DFT results

formula & space group & method & result \\
\hline
CuLaBaSi$_{3}$ & Fmmm & r2SCAN & mean Bader basin volume (Ba) 25.7 Å³; mean Bader basin volume (La) 24.3 Å³; mean Bader basin volume (Cu) 18.9 Å³; mean Bader basin volume (Si) 23.4 Å³ \\
Pd$_{2}$NiSe$_{4}$ & C2/m & r2SCAN & mean Bader basin volume (Ni) 10.9 Å³; mean Bader basin volume (Pd) 16.0 Å³; mean Bader basin volume (Se) 21.5 Å³ \\
V$_{2}$TiNa$_{2}$O$_{6}$ & C2/m & r²SCAN+U & mean Bader basin volume (Na) 8.1 Å³; mean Bader basin volume (Ti) 6.8 Å³; mean Bader basin volume (V) 7.9 Å³; mean Bader basin volume (O) 14.4 Å³ \\
Al$_{3}$SrGe & I4mm & r2SCAN & mean Bader basin volume (Sr) 19.5 Å³; mean Bader basin volume (Al) 18.3 Å³; mean Bader basin volume (Ge) 34.0 Å³ \\
CdCeTlTe$_{3}$ & Cmcm & r²SCAN+rVV10 & mean Bader basin volume (Tl) 32.1 Å³; mean Bader basin volume (Ce) 22.6 Å³; mean Bader basin volume (Cd) 22.0 Å³; mean Bader basin volume (Te) 43.1 Å³ \\
BiAg$_{3}$Ba$_{2}$Sb$_{4}$ & P$\bar{4}$m2 & r²SCAN+rVV10 & mean Bader basin volume (Ba) 29.2 Å³; mean Bader basin volume (Ag) 23.5 Å³; mean Bader basin volume (Bi) 31.3 Å³; mean Bader basin volume (Sb) 33.3 Å³ \\
Cd$_{2}$Ca$_{2}$KSb$_{3}$ & Pnma & r²SCAN+rVV10 & mean Bader basin volume (K) 21.1 Å³; mean Bader basin volume (Ca) 15.6 Å³; mean Bader basin volume (Cd) 24.1 Å³; mean Bader basin volume (Sb) 44.2 Å³ \\
RhMgAsO$_{6}$ & P$\bar{3}$1c & r2SCAN & mean Bader basin volume (Mg) 4.9 Å³; mean Bader basin volume (Rh) 10.3 Å³; mean Bader basin volume (As) 5.8 Å³; mean Bader basin volume (O) 12.1 Å³ \\
K2NiF4-type CdCs$_{2}$Cl$_{4}$ & I4/mmm & r²SCAN+rVV10 & mean Bader basin volume (Cs) 38.3 Å³; mean Bader basin volume (Cd) 15.3 Å³; mean Bader basin volume (Cl) 32.5 Å³ \\
CrPb$_{3}$O$_{6}$ & Cmc2$_{1}$ & r²SCAN+rVV10 & mean Bader basin volume (Pb) 22.6 Å³; mean Bader basin volume (Cr) 7.3 Å³; mean Bader basin volume (O) 15.6 Å³ \\
ScBa$_{2}$O$_{3}$F & I4mm & r2SCAN & mean Bader basin volume (Ba) 24.1 Å³; mean Bader basin volume (Sc) 8.3 Å³; mean Bader basin volume (O) 14.9 Å³; mean Bader basin volume (F) 15.2 Å³ \\
K2BaS12O12 & P2/c & r2SCAN & mean Bader basin volume (K) 21.6 Å³; mean Bader basin volume (Ba) 23.2 Å³; mean Bader basin volume (S) 20.7 Å³; mean Bader basin volume (O) 17.8 Å³ \\
AmBiBa$_{2}$O$_{6}$ & C2/m & r2SCAN & mean Bader basin volume (Ba) 24.1 Å³; mean Bader basin volume (Bi) 16.2 Å³; mean Bader basin volume (Am) 14.5 Å³; mean Bader basin volume (O) 14.8 Å³ \\
Al$_{4}$Au$_{3}$ScLa$_{2}$ & P$\bar{4}$m2 & r2SCAN & mean Bader basin volume (La) 23.1 Å³; mean Bader basin volume (Sc) 13.0 Å³; mean Bader basin volume (Au) 34.3 Å³; mean Bader basin volume (Al) 13.6 Å³ \\
SbI$_{3}$Br$_{2}$Cl$_{6}$ & P$\bar{1}$ & r²SCAN+rVV10 & mean Bader basin volume (Sb) 12.3 Å³; mean Bader basin volume (I) 38.4 Å³; mean Bader basin volume (Br) 34.5 Å³; mean Bader basin volume (Cl) 31.0 Å³ \\
CaAl$_{2}$Si$_{3}$O$_{10}$·2H$_{2}$O & Cc & r2SCAN & mean Bader basin volume (Ca) 13.1 Å³; mean Bader basin volume (Al) 3.5 Å³; mean Bader basin volume (H) 1.9 Å³; mean Bader basin volume (Si) 2.7 Å³; mean Bader basin volume (O) 18.6 Å³ \\
Cs2CaPu3O12 & P-1 & r²SCAN+U & mean Bader basin volume (Cs) 40.7 Å³; mean Bader basin volume (Ca) 11.8 Å³; mean Bader basin volume (Pu) 13.5 Å³; mean Bader basin volume (O) 16.8 Å³ \\
YRb$_{2}$P$_{2}$S$_{7}$ & C2 & r²SCAN+rVV10 & mean Bader basin volume (Rb) 28.1 Å³; mean Bader basin volume (Y) 14.9 Å³; mean Bader basin volume (P) 10.1 Å³; mean Bader basin volume (S) 30.7 Å³ \\
InPdRhCa & F$\bar{4}$3m & r2SCAN & mean Bader basin volume (Ca) 11.6 Å³; mean Bader basin volume (Rh) 21.9 Å³; mean Bader basin volume (Pd) 20.9 Å³; mean Bader basin volume (In) 18.5 Å³ \\
SnIr$_{2}$Mg$_{8}$ & Immm & r2SCAN & mean Bader basin volume (Mg) 6.8 Å³; mean Bader basin volume (Ir) 52.2 Å³; mean Bader basin volume (Sn) 50.3 Å³ \\
PaRa$_{3}$O$_{6}$ & R$\bar{3}$ & r2SCAN & mean Bader basin volume (Ra) 31.0 Å³; mean Bader basin volume (Pa) 15.9 Å³; mean Bader basin volume (O) 18.4 Å³ \\
FeVGe & C2/m & r2SCAN & mean Bader basin volume (V) 10.5 Å³; mean Bader basin volume (Fe) 12.1 Å³; mean Bader basin volume (Ge) 16.2 Å³ \\
MoF$_{4}$ & P1 & r²SCAN+U+rVV10 & mean Bader basin volume (Mo) 10.5 Å³; mean Bader basin volume (F) 12.8 Å³ \\
BaSr3Pd & P-1 & r²SCAN+rVV10 & mean Bader basin volume (Ba) 49.0 Å³; mean Bader basin volume (Sr) 43.5 Å³; mean Bader basin volume (Pd) 58.4 Å³ \\